Calculated properties

Within r2SCAN+rVV10, the perovskite modification of KNbO3 ((001) film at +3% biaxial strain, space group Amm2, pseudocubic axes a ≤ b) (remark: not checked against measurements) is found to have an average polar shift of Nb in the a direction of 0.186 Å, an average polar displacement of Nb along b of 0.186 Å and an average Nb polar off-centering along c of 0.000 Å.